We ran HSE06 on r2SCAN+rVV10 geometries on a free-standing Hf₀.₅Zr₀.₅O₂ slab (parent phase: polar orthorhombic Pca21, orientation: (011), cation layers: 8) (P ∥ c, alternating Hf/Zr planes, ε_biaxial = -3%, clean) (remark: this method missed its lab check; it may have no barrier to the lower form; only metastable; the k-mesh can miss a band edge) and found that its ionisation energy from the bulk band edge (polarisation's positive face) is 7.15 eV and its bulk-referenced IP on the negative side of the polarization is 8.79 eV.